First-principles data

Q: What does optB88-vdW give for Cs2TiBrI4Cl (Cm) (remark: doubtful)?
A: The electron band mass is 1.65 mₑ.

Task: estimate the DFT (LDA) result for LiY$_3$S$_3$TeSe (P$\bar{6}$).
Answer: electron band mass 0.53 mₑ

Task: estimate the DFT-PBEsol result for PbCd$_5$SeS$_4$Te (Cm).
Answer: electron band mass 0.34 mₑ

Q: What does rev-vdW-DF2 give for an isolated sheet of Janus SnSSe (P3m1) (3-layer)?
A: The electron band mass is 0.37 mₑ.

Task: estimate the DFT-PBEsol result for LiLa$_2$TaO$_6$ (P2$_1$/c).
Answer: electron band mass 2.16 mₑ

Task: estimate the DFT (LDA) result for an isolated sheet of Sn$_3$SSe$_5$ (R3) (layer count 1).
Answer: electron band mass 0.33 mₑ

Q: What does SCAN give for Zn3GaBN4 (Cc)?
A: The electron band mass is 0.26 mₑ.

Q: What does DFT (LDA) give for MgSn$_2$PbO$_4$ (I4mm)?
A: The electron band mass is 0.34 mₑ.

Q: What does rVV10 give for Ge$_4$STe$_2$Se (Pm) (remark: doubtful)?
A: The electron band mass is 0.22 mₑ.

Q: What does PBEsol+U give for CsRbMnHgF$_6$ (F$\bar{4}$3m) (remark: doubtful)?
A: The electron band mass is 0.50 mₑ.

Q: What does DFT (LDA) give for CsKPbO$_3$ (P2$_1$/m)?
A: The electron band mass is 0.43 mₑ.

Q: What does optB88-vdW give for an isolated sheet of 2H-WTe$_2$ (layer count 1)?
A: The electron band mass is 0.33 mₑ.